DFT results

compound & system & theory & remark & result \\
\hline
reaction AlH3(N(CH3)3)* → AlH2(N(CH3)3)* + H* on Al-terminated θ-CuAl2(001) precovered with 8.2 Cl per nm² & A = 1.46 nm² & optB88-vdW//rev-vdW-DF2 & the same calculation in rev-vdW-DF2 missed its lab check on clean surfaces' barriers; the surface itself rearranges; the saddle has no imaginary mode on a rigid slab; the layer rearranges into a higher form than its reference, and a lower one may exist & E$_{a}$ from the adsorbed reactant 0.56 eV \\
the reaction Mo((CH3)3CN)* → Mo(CH3C(CH2)(CH3)N)* + H* on Mo/Si-terminated tetragonal MoSi2(110) & - & r2SCAN+rVV10//rev-vdW-DF2 & the same calculation in rev-vdW-DF2 missed its lab check; the barrier may be too low, as DFT didn't follow the whole path & E$_{a}$ from the adsorbed reactant 1.42 eV \\
the reaction Al(Me-amd)(C2H5)* → Al(C2H5)* + Me-amd* on Al-terminated RuAl(100) & Me-amd: N,N'-dimethylacetamidinate & rev-vdW-DF2 & this method missed its lab check & E$_{a}$ from the adsorbed reactant 0.71 eV \\
reaction RhCp(CO)* → Rh(Cp)* + CO* on Rh(211) & - & rev-vdW-DF2 & this method missed its lab check & E$_{a}$ from the adsorbed reactant 0.36 eV \\
decomposition of ScCl$_{3}$* to ScCl$_{2}$* + Cl* over Al/Sc-terminated Al$_{3}$Sc(111) in the presence of preadsorbed atomic hydrogen (10.3 atoms/nm²) & A = 1.16 nm² & optB88-vdW//rev-vdW-DF2 & the same calculation in rev-vdW-DF2 missed its lab check on clean surfaces' barriers; the barrier may be far too high, as the path may not begin at the reactant's lowest pose; the layer rearranges into a higher form than its reference, and a lower one may exist & E$_{a}$ from the adsorbed reactant 0.82 eV; saddle-point energy with respect to the gaseous reactant -1.83 eV; ΔΔE_TS (covered − clean, each vs. gas phase) 0.51 eV \\
Ir(C$_{2}$H$_{4}$)(CO)$_{3}$* dissociation into Ir(CO)$_{3}$* and C$_{2}$H$_{4}$* on Ir(111) & - & r2SCAN+rVV10//rev-vdW-DF2 & the same calculation in rev-vdW-DF2 missed its lab check; a ligand is bound by another atom than usual; an earlier saddle may be higher & E$_{a}$ from the adsorbed reactant 1.05 eV \\
SiOC(CH$_{3}$)(CHC(CH$_{3}$)(O))* → acac* + Si* on the Ru(0001) surface & acac: acetylacetonate & rev-vdW-DF2 & this method missed its lab check & E$_{a}$ from the adsorbed reactant 0.45 eV \\
reaction Al(EtCp)(CH3)2* → Al(CH3)2* + (EtCp)* on Al/Ir-terminated IrAl(110) & - & RPBE//rev-vdW-DF2 & - & E$_{a}$ from the adsorbed reactant 0.47 eV; saddle-point energy with respect to the gaseous reactant -0.53 eV \\
dissociation of adsorbed CH$_{3}$CH(CH$_{3}$)NCHCHNC(CH$_{2}$)CH$_{3}$ into adsorbed CH$_{3}$CH(CH$_{3}$)NCHCHNC(CH)CH$_{3}$ and H on the Al/Ni-terminated NiAl(110) surface & - & r2SCAN+rVV10//rev-vdW-DF2 & the same calculation in rev-vdW-DF2 missed its lab check & E$_{a}$ from the adsorbed reactant 0.55 eV; saddle-point energy with respect to the gaseous reactant -2.49 eV \\
dissociation of adsorbed CH$_{3}$CCHC(CH$_{3}$)O into adsorbed CH$_{3}$CCHCCH$_{3}$ and O on the Al/Rh-terminated RhAl(110) surface & - & optB88-vdW//rev-vdW-DF2 & the same calculation in rev-vdW-DF2 missed its lab check & E$_{a}$ from the adsorbed reactant 0.42 eV \\
the reaction TiF4* → TiF3* + F* on Si-terminated C54-TiSi2(111) & - & optB88-vdW//rev-vdW-DF2 & the same calculation in rev-vdW-DF2 missed its lab check; an earlier saddle may be higher & E$_{a}$ from the adsorbed reactant 0.12 eV; saddle-point energy with respect to the gaseous reactant -0.19 eV \\
reaction Ta((CH3)3CN)(N(CH3)2)3(NH)* → Ta((CH3)3CN)(HN(CH3)2)(N(CH3)2)2N* on N-terminated ε-TaN(10-11) & - & optB88-vdW//rev-vdW-DF2 & the same calculation in rev-vdW-DF2 missed its lab check & E$_{a}$ from the adsorbed reactant 1.22 eV \\